Calculated properties

Q: What does PBEsol+U give for Al4NiCo3 in P4/mmm?
A: The density of states within about 0.4 eV of the Fermi level is 0.362 states/eV per atom, the spin polarisation near the Fermi level is -1.15 % and the largest spin moment on one atom is 0.995 μB.